crystal & space group & theory & volume [Å³/atom] \\
\hline
YAu$_5$ & P4/mmm & r2SCAN & 19.4 \\